DFT results

Compound; Space group; System; measured; Theory; Remark; Result
tetragonal TiLiO2; No. 141; -; -; r2SCAN meta-GGA; -; "second-largest principal plasma energy ħω_p as a fraction of the largest 0.90; solar absorptance of a flat surface 44 %; visible light transmission (VLT) at 10 nm film thickness 77 %; −ε′/ε″ (633 nm) 0.78; reflectance at 633 nm 69 %; redness minus yellowness (a* − b*) -60"
Ba2Hf2Si3O12; P213; -; -; r2SCAN meta-GGA; -; net magnetization 0.00 Bohr magnetons per atom
RuSb2Te; P21/c; -; RuSb2Te (skutterudite, Im-3): band gap 1.2 eV; r2SCAN meta-GGA; -; computed bandgap 0.32 eV
half-Heusler HfCoBi; F-43m; (111) surface, no spin; -; r2SCAN meta-GGA; may be polar; surface energy per unit area 1.72 J/m²
BaCd2P2; P-3m1; -; -; r2SCAN meta-GGA; -; net magnetization 0.00 Bohr magnetons per atom
rhombohedral Bi2SeS2; No. 160; -; -; r2SCAN+rVV10; -; V/N 27.1 Å^3/atom
triclinic Pt9PdSb2Se6; No. 1; -; -; r2SCAN meta-GGA; -; "theoretical density 12.23 g/cm^3; E_coh 4.55 eV atom⁻¹; electronic density of states at the Fermi level N(EF) 0.345 per eV per atom"
tetragonal Sc9ZnN10 (210) surface; No. 83; -; -; r2SCAN meta-GGA; -; surface energy per unit area 1.48 J/m²